DFT results

compound & space group & case & method & remark & result \\
\hline
Cu2O(100) with bridging OH at an areal density of 5.6/nm², standing in for copper's native oxide & - & reaction O-H* + Mo(cht)(CO)3 → O-Mo(CO)3(cht·H)* (Mo(cht)(CO)3 = tricarbonyl(cycloheptatriene)molybdenum), lateral cell area 1.43 nm², under 10 Pa of gas & transition-state theory on HSE06-D3(BJ)//r2SCAN+rVV10 & r2SCAN+rVV10 missed its lab check on sticking probabilities; a higher saddle may lie on the way; the product can fall back, so it assumes a further step that takes 1 s; with estimated vibrations & log10 of the net rate per site in s⁻¹, ignoring competing reactions (150 °C) -9.7; log10 of the net rate per site in s⁻¹, ignoring competing reactions (250 °C) -10.8; log10 of the net rate per site in s⁻¹, ignoring competing reactions (350 °C) -11.5; log10 of the net rate per site in s⁻¹, ignoring competing reactions (450 °C) -12.0 \\
pair of neutral Na and La atoms in vacuum & - & lowest electronic state found, classical scattering, repulsive part of the potential, vs. center-of-mass energy & scalar-relativistic CCSD(T) & not checked against measurements; less sure, as one determinant describes the pair poorly & momentum-transfer cross section (at 100 eV) 3.96 Å²; momentum-transfer cross section (at 300 eV) 2.23 Å²; momentum-transfer cross section (at 1000 eV) 1.12 Å²; momentum-transfer cross section (at 3000 eV) 0.529 Å² \\
Hf-doped rutile TiO2 (5 Hf replacing Ti in 8 formula units) & - & one quasi-random cell, stress-free, space group Imm2, the ideal rutile cell's axes a ≤ b, single domain at 0 K and fixed strain & r2SCAN+rVV10 with PBEsol's Born charges and ε∞ & this method missed its lab check; the cell is polar, so this may be a frozen ferroelectric's response; undoped rutile TiO2 comes out much too soft & permittivity between fields of ±1 MV/cm (along c) 49.0; polarization induced by 1 MV/cm (along c) 4.25 μC/cm²; energy density stored at 1 MV/cm (along c) 2.11 J/cm³ \\
cubic BAs & - & Ru_B & DFT-HSE06 & - & highest stable charge 1 e; lowest stable charge -1 e \\
a-SiO2 (4.1 OH/nm²) & - & C atom (in a molecule with no bond to the surface; bonded to H, 2 C and Ru; one of 5 alike) of intact adsorbed RuCpEt(CO)2, coverage = 0.69/nm2 & r2SCAN ΔSCF on r2SCAN+rVV10 geometries & its lab check passed, but had no case like this; one small patch, and a learned potential made the glass; the surface is metastable, as it has a lower form & core-level C 1s binding energy (from the vacuum level of the adsorbate-free surface, calibrated to one measured line) 290.21 eV \\
B at the (11-23)[1-100] symmetric tilt boundary in hexagonal close-packed Ru & - & solute in interstitial positions, 1.21 per nm² of boundary area & LAK + Landauer transport & the same calculation in r2SCAN missed its lab check on pure metals' clean boundaries; may not be converged & specific resistance added to the clean boundary's 0.007 fΩ m²; specific resistance 0.664 fΩ m²; mean electron reflection probability 53.7 %; Landauer conductance per area 0.8096 ×10¹⁵ S/m² \\
Si(111):H with one H per top Si & - & etch step (*Si)3SiF + HF(g) + HF(g) → (*Si)2SiF2 + *SiH + HF(g) (HF breaking the Si-Si back bond, with a second HF as the proton's relay), 1.15 nm² surface cell & transition-state theory on r2SCAN+rVV10 & this method missed its lab check on barriers & log10 of the rate constant of crossing the barrier in s⁻¹ (from the adsorbed state, 25 °C) -17.1; log10 of the rate constant of crossing the barrier in s⁻¹ (from the adsorbed state, 250 °C) -4.4; log10 of the rate constant of crossing the barrier in s⁻¹ (from the adsorbed state, 600 °C) 2.4 \\
hydroxylated rutile SnO2(110), with 4.7 terminal OH and 4.7 bridging OH per nm², after adsorbing 6.2 HCl per nm² & - & 1.29 nm² surface cell & r2SCAN+rVV10 & from a provisional projection; sensitive to the slab's thickness & mean ICOHP of the intact back bonds to O before the modification (surface Sn bonded to 1 Cl of the added atoms) -4.54 eV; mean ICOHP of the intact back bonds to O after the modification (surface Sn bonded to 1 Cl of the added atoms) -4.50 eV \\
the reaction Ir(CO)3* + AlH3Cl* → IrH(CO)3* + AlH2Cl* on Al/Ir-terminated IrAl(110) & - & - & rev-vdW-DF2 & this method missed its lab check; a bond is so stretched that an adsorbate may be little more than its pieces & activation barrier from the separately adsorbed reactants 0.81 eV \\
aqueous cleavage of the B-O bond of [B(OH)F2-OSiH3]⁻ (a cluster model of borosilicate glass) by HF with H3O⁺ & - & 3 further explicit waters, etchant at 1 mol/L, its parts already together, dissociative path & ωB97M-V/C-PCM//B3LYP-D4 & this method missed its lab check; no saddle was found, so a constrained structure stands in for it & Gibbs energy of the second transition state relative to the separated reactants (B-F forms and H transfer, 25 °C) 19.0 kJ/mol \\
NH2/NH-terminated amorphous Si3N4 (4.3 NH2/nm², 4.3 NH/nm²) & - & MoO2Cl2 adsorbed on a full inhibitor layer of methanesulfonic acid (bound by MeSO3H + NH2* → CH3SO3* + NH3; 3.4 per nm²), less one molecule per cell,, lateral cell area 1.16 nm², under 10 Pa of gas & transition-state theory on r2SCAN+rVV10 & not checked against measurements; one patch of a glass that a learned potential made; the slab has a lower form; with estimated vibrations & log10 of the equilibrium fractional coverage by the intact molecule, ignoring reactions (400 °C) -6.0 \\
monoclinic ZrO2 & - & Sb_Zr, charge 0, spin 1/2, about C1 symmetry, nucleus: O with 1 Sb at 2.01 Å and 2 Zr at 2.07 to 2.17 Å, 2.01 Å from the atom with the most spin & r2SCAN on HSE06 geometries & this charge is never the stable one; in a test radical the isotropic part was over 25% off the all-electron value & isotropic ¹⁷O hyperfine coupling a -46.6 MHz; axial ¹⁷O hyperfine coupling b (A∥ = a + 2b) -12.1 MHz \\
W(110) with 0.9 F per nm² on its terrace & - & etch step *W + *F → WF(g) (the W is an adatom, and takes F from the terrace), 1.13 nm² cell & r2SCAN+rVV10 & not checked against measurements; a structure isn't fully relaxed; the open-shell product is less sure & desorption energy of the gaseous product 6.47 eV \\
rutile TiO2 & - & Si_Ti, chemical potentials referenced to the elemental phases & r2SCAN with HSE06 band edges & not checked against measurements & formation energy with Fermi level in mid gap 1.95 eV; most stable charge with Fermi level in mid gap 0.00 e \\
the aqueous cleavage of the Si-C bond of Si(OH)3-CH2Cl (a cluster model of a low-k film, as made or after a plasma) by HF & - & 3 further explicit waters, etchant at 1 mol/L, associative path & DLPNO-CCSD(T)/CBS//B3LYP-D4 plus ωB97M-V/SMD solvation & this method missed its lab check & Gibbs energy of the reactant complex relative to the separated reactants (25 °C) 20.5 kJ/mol; Gibbs energy of the first transition state relative to the separated reactants (Si-F forms and 2 H transfers, 25 °C) 66.3 kJ/mol; Gibbs energy of the intermediate relative to the separated reactants (adduct, 25 °C) 45.8 kJ/mol; Gibbs energy of the second transition state relative to the separated reactants (Si-C breaks and 2 H transfers, 25 °C) 152.1 kJ/mol; Gibbs energy of the product complex relative to the separated reactants (25 °C) -108.8 kJ/mol \\
N_O defect in a-In-Ga-Zn-O with a cation ratio of In:Ga:Zn = 2:1:1 & - & threefold O site in the pristine host, with Ga at 1.87 Å and In at 2.10 and 2.25 Å & DFT-HSE06 & a learned potential made the glass; not checked against measurements, and a related check on crystals missed; the RPA puts such levels lower in energy; one site in one model & transition level below conduction band (+1/-1) 0.58 eV \\
sapphire (Al2O3) & - & Ge_Al-V_O complex, charge -2, spin 1/2, about C1 symmetry, nucleus: Al with 5 O at 1.84 to 2.03 Å, 2.68 Å from the atom with the most spin & DD-PBE0 on HSE06 geometries & - & quadrupole coupling eQVzz/h of ²⁷Al -4.86 MHz; net spin on the atom (in its Voronoi cell) 0.056 electrons \\
ZrF4(-111) in the β phase & - & reaction ZrBr2* + F* + HBr(g) → ZrBr3* + HF(g) at a top Zr atom (originally bonded to 6 F), 1.80 nm² surface cell & r2SCAN+rVV10 & not checked against measurements; a state may be metastable & reaction energy of the ligand's uptake 0.49 eV \\
an O vacancy near the interface of amorphous HfO2 on amorphous InGa3Zn2O8 & - & 0.7 Å into the amorphous InGa3Zn2O8 from interface 1 & TASK & one site in one model; one charge is only metastable; the glass itself may hold the carrier; a nearby site is lower; a lower state of another sort isn't counted; includes a wider rearrangement of the stack; a lower structure may be missing; the same calculation in HSE06 missed its lab check & transition level above valence band of amorphous InGa3Zn2O8 (+2/+1) 3.13 eV \\
the aqueous cleavage of the Si-Si bond of SiH2(OH)-SiH2OH (a cluster model of silicon) by HF & - & 3 further explicit waters, etchant at 1 mol/L, associative path & ωB97M-V/SMD//B3LYP-D4 & this method missed its lab check & gas-phase electronic part of the Gibbs energy barrier at 25 °C -6.4 kJ/mol; continuum solvation part of the Gibbs energy barrier at 25 °C 25.4 kJ/mol; zero-point part of the Gibbs energy barrier at 25 °C -3.4 kJ/mol; thermal enthalpy part of the Gibbs energy barrier at 25 °C 0.1 kJ/mol; entropic (-TΔS) part of the Gibbs energy barrier at 25 °C 47.8 kJ/mol \\
non-crystalline Ga-Zn oxide of metal composition Ga:Zn = 2:1 & - & O atom (bonded to 1 Ga and 2 Zn; 3.83 Å from the defect) at interstitial H (charge -1; as a hydroxyl; nearest metals Ga at 2.4 Å, Zn at 2.4 Å, Ga at 2.7 Å, Ga at 2.9 Å and Ga at 2.9 Å) & HSE06 on r2SCAN geometries & such values missed their lab check; a learned potential made the glass; metals trap two of the electrons, and in HSE06 such forms are almost never as stable as charge +1; includes a lasting rearrangement of the glass & quadrupole coupling C_Q of ¹⁷O -4.52 MHz \\
Fe⁺ + O2CH + 2e⁻ product channel in the electron ionization of gas-phase Fe(O2CH) & - & - & r2SCAN-D4//ωB97X-D3(BJ) & not checked against measurements; a ground state's spin is unsure & thermochemical threshold energy at 0 K 11.56 eV \\
InGaZnO4 & P2/m, monoclinic & V_Zn-H_i complex, Ga and Zn ordered in rows, charge 0, spin 1/2, about C1 symmetry, nucleus: Ga with 4 O at 1.82 to 1.88 Å, 2.69 Å from the atom with the most spin & DD-PBE0 on HSE06 geometries & this charge is never the stable one; the isotropic part lacks core polarization & isotropic ⁶⁹Ga hyperfine coupling a -31.2 MHz; axial ⁶⁹Ga hyperfine coupling b (A∥ = a + 2b) 0.23 MHz \\
initial complex formed between GeH4 and GeH2 in the gas phase en route to the insertion product GeH3GeH3 & - & S = 0 & PW6B95-D3(BJ)//ωB97X-D3(BJ) & not checked against measurements & enthalpy at 298 K relative to the separated reactants -40.3 kJ/mol \\